Computed values

## NaBrF2 [R-3m, No. 166]
rMS-RPBEl results
volume per atom: 20.8 Å³/atom